DFT (PBEsol) predicts that Hf3CN [R32] has a D_calc of 13.38 g cm⁻³, an average distance from each atom to its closest neighbor of 2.241 Å, a lattice parameter a of 5.569 Å, a unit-cell parameter c of 15.56 Å and a mean interatomic distance between hafnium and its 4 nearest neighbouring atoms of 2.257 Å.
DFT (PBEsol) gives Cs2WBr3Cl3 [R3m] (superlattice with a 1 + 1 repeat) a D_calc of 4.726 g cm⁻³, an average distance from each atom to its closest neighbor of 2.704 Å, a lattice parameter a of 7.355 Å, a unit-cell parameter c of 17.90 Å, a mean shortest distance from Cl to any other atom of 2.362 Å and a mean shortest distance from Br to any other atom of 2.520 Å.